- gas-phase oxidative addition Ru(acac)2(CO) + N2H4 → Ru(acac)2(NH2)2(CO), acac: acetylacetonate: ωB97M-V//ωB97X-D3(BJ) (remark: spin-contaminated) ratio of the Eckart tunneling-corrected to the uncorrected rate constant for the highest TS at 100 °C 1.3, ratio of the Eckart tunneling-corrected to the uncorrected rate constant for the highest TS at 200 °C 1.2, ratio of the Eckart tunneling-corrected to the uncorrected rate constant for the highest TS at 300 °C 1.1, ratio of the Eckart tunneling-corrected to the uncorrected rate constant for the highest TS at 400 °C 1.1
- protonolysis reaction W(CH3)4(OH)2(g) + H2O(g) → W(CH3)3(OH)3(g) + CH4(g): ωB97M-V//ωB97X-D3(BJ) ratio of the Eckart tunneling-corrected to the uncorrected rate constant for the highest TS at 100 °C 3.2, ratio of the Eckart tunneling-corrected to the uncorrected rate constant for the highest TS at 200 °C 2, ratio of the Eckart tunneling-corrected to the uncorrected rate constant for the highest TS at 300 °C 1.6, ratio of the Eckart tunneling-corrected to the uncorrected rate constant for the highest TS at 400 °C 1.4